First-principles data

At the OFR2 level, In3S4 (space group C2/m) shows a D(E) averaged from about 0.2 eV below to about 0.2 eV above E_F of 0.169 states/eV per atom and an energy relative to the Fd-3m phase of -1.39 meV per atom.
At the r²SCAN level, Ta2IrAl5 (space group C2/m) (+3.6% uniaxial strain along [010], other dimensions held) shows a D(E) averaged from about 0.2 eV below to about 0.2 eV above E_F of 0.511 states/eV per atom, a strain energy per atom of 16.78 meV per atom and a uniaxial stress (tension positive) of 9.031 GPa.
According to r²SCAN+D3(BJ), Zr2VS4Se2 (space group P3m1) (pressurized to 6 GPa) has a D(E) averaged from about 0.2 eV below to about 0.2 eV above E_F of 0.275 states/eV per atom, an electron spin polarization in an energy window around E_F of 3.09 % and a largest local magnetic moment (spin contribution) of 1.130 μB.
At the r²SCAN level, Fe2Ir4Cu3 (space group C2/m) shows a D(E) averaged from about 0.2 eV below to about 0.2 eV above E_F of 0.894 states/eV per atom, an electron spin polarization in an energy window around E_F of 17.71 % and a largest local magnetic moment (spin contribution) of 3.009 μB.